Calculated properties

We ran r2SCAN on V2LaCa2O7 (Cmc21, no. 36) and found that its net magnetic moment is 0.00 μB per atom.
We ran r²SCAN+U on Mn8Ca7AsTe8O48 (P1, no. 1) (remark: the magnetic order is undecided) and found that its net magnetic moment is 0.01 μB per atom.
When Fe11B3 (Fm-3m, no. 225) is calculated with r2SCAN, the net magnetic moment is 1.94 μB per atom.
When Cd6Zr7TcB14O42 (R-3, no. 148) is calculated with r2SCAN (remark: the magnetic order is undecided), the net magnetic moment is 0.07 μB per atom.
When Mg23Y6 (Fm-3m, no. 225) is calculated with r2SCAN, the net magnetic moment is 0.00 μB per atom.
We ran HSE06 on Zr2Y2O7 (Ama2, no. 40) and found that its net magnetic moment is 0.00 μB per atom.
When AlMn3Ti3Si2 (P-62m, no. 189) is calculated with r2SCAN, the net magnetic moment is 0.75 μB per atom.
We ran r2SCAN on AlSiCN (Pmm2, no. 25) and found that its net magnetic moment is 0.00 μB per atom.
When Y3Pd3Ga8 (Immm) is calculated with r2SCAN, the net magnetic moment is 0.00 μB per atom.
When La7O6(O2)5 (C2/m) is calculated with r2SCAN (remark: the magnetic order is undecided), the net magnetic moment is 0.04 μB per atom.
When W2MnKO8 (P-1, no. 2) is calculated with r²SCAN+U (remark: the magnetic order is undecided), the net magnetic moment is 0.33 μB per atom.
When Nb2TaO6 (P42/mnm, no. 136) is calculated with PBEsol, the net magnetic moment is 0.00 μB per atom.